Calculations on the reaction RuCp(CO)2* → RuCp(CO)* + CO* on Ru(10-11) with r²SCAN+rVV10//rev-vdW-DF2 (remark: this method puts whole depositions too far uphill) yield a reaction energy (each species adsorbed separately) of -0.36 eV.

With r²SCAN molecular dynamics, we obtain for the Si knock-on in cubic Si [Fd-3m] (single 11.9 eV recoil event, 4 Si nearest neighbours, 144-atom supercell at 0 K, initial velocity ~3° from [-2-1-1] and 59° from the vector to one of those neighbours, aimed to miss the Si atom 4.4 Å ahead by 0.8 Å) a time of the highest potential energy of 106.5 fs, a distance of the struck atom from its site (at the highest potential energy) of 3.75 Å and a closest Si-Si approach in the cell of 2.08 Å.

Calculations on a layer of atomically adsorbed zirconium on the Si termination of ZrSi2(021) (axis convention c < a < b) (surface cell area 0.92 nm²) with rev-vdW-DF2 (remark: lies above a mixture of thinner and denser layers in rev-vdW-DF2) yield a work function (3.3 per nm²) of 3.46 eV, a mean Bader charge per adsorbate (3.3 per nm²) of 0.89 e, a work function (5.5 per nm²) of 3.38 eV, a mean Bader charge per adsorbate (5.5 per nm²) of 0.66 e, a work function (6.6 per nm²) of 3.53 eV and a mean Bader charge per adsorbate (6.6 per nm²) of 0.62 e.

Calculations on bond scission in adsorbed SiI3OC(CH3)(CHC(CH3)(O)) yielding the adsorbates SiI2OC(CH3)(CHC(CH3)(O)) and I on the Si-terminated (011) facet of PtSi (cell edges b < a < c) with rev-vdW-DF2 (remark: the barrier may be too low, as DFT didn't follow the whole path) yield a Si-I distance in the transition state (breaking bond) of 2.77 Å, a magnitude of the transition state's imaginary frequency (rigid slab) of 39 cm-1, a net Bader charge on the adsorbate in the transition state of -1.58 e and a zero-point correction to the forward barrier of -0.03 eV.

Calculations on an O atom (bonded to 2 In, 1 Ga and 1 Zn; 2.95 Å from the defect) at interstitial H (charge -1; as H on metal; nearest metals Zn at 1.7 Å, Ga at 1.9 Å, Zn at 2.6 Å, Ga at 2.9 Å and In at 3.0 Å) in a-InGaZnO (In:Ga:Zn = 1:2:1) with LAK on r²SCAN geometries (remark: such values missed their lab check; a learned potential made the glass; usually not the lowest form at this charge; includes a lasting rearrangement of the glass) yield a quadrupole coupling C_Q of ¹⁷O of 2.84 MHz.

Calculations on the gas-phase ion-pair formation e⁻ + SbCl2(NMe2) → SbCl(NMe2)⁺ + Cl⁻ + e⁻ with CCSD(T)//ωB97X-D3(BJ) (remark: not checked against measurements) yield a thermochemical threshold energy at 0 K of 6.71 eV.

Calculations on an O atom (bonded to 1 In and 2 Ga at 1.84 to 2.12 Å) in a-InGaZnO4 obtained at a quenching rate of 270 K ps⁻¹ (quenched, defect-free, sample ID 4) with r²SCAN with semicore states (remark: such values missed their lab check; a learned potential made the glass) yield a quadrupole coupling C_Q of ¹⁷O of 5.10 MHz.

Calculations on polar orthorhombic (Pca21) HfO2 with La on 12.5% of the cation sites and W on 6.25% of the cation sites (cell and ions relaxed to zero stress, single Hf26La4W2O64 SQS cell) with r2SCAN meta-GGA yield a mean static permittivity (at fixed strain) of 27.0, a static permittivity along the long axis a (at fixed strain) of 21.1, a static permittivity along b (at fixed strain) of 32.2 and a static permittivity along the polar axis c (at fixed strain) of 27.6.